α-cristobalite SiO2(101) with 4.9 single silanols per nm², reaction Ge-O-H* + TiCl4 → Ge-O-TiCl3* + HCl (next cycle's ligand exchange; following O-H* + GeCl4 → O-GeCl3* + HCl and then O-GeCl3* + H2O → O-GeCl2(OH)* + HCl and then O-GeCl2(OH)* + H2O → O-GeCl(OH)2* + HCl and then O-GeCl(OH)2* + H2O → O-Ge(OH)3* + HCl; the grafted Ge is bonded to one O of the surface), 1.63 nm² cell
functional: transition-state theory on HSE06-D3(BJ)//r2SCAN+rVV10 with a CCSD(T) cluster correction
remark: r2SCAN+rVV10 missed its lab check on barriers
log10 of the rate of crossing the barrier in s⁻¹ (from the gas at 1 Torr, per free site, 100 °C): 2.4
log10 of the rate of crossing the barrier in s⁻¹ (from the gas at 1 Torr, per free site, 200 °C): 2.3
log10 of the rate of crossing the barrier in s⁻¹ (from the gas at 1 Torr, per free site, 300 °C): 2.2
log10 of the rate of crossing the barrier in s⁻¹ (from the gas at 1 Torr, per free site, 400 °C): 2.1
log10 of the rate constant of crossing the barrier in s⁻¹ (from the adsorbed state, 100 °C): 3.5
log10 of the rate constant of crossing the barrier in s⁻¹ (from the adsorbed state, 200 °C): 5.5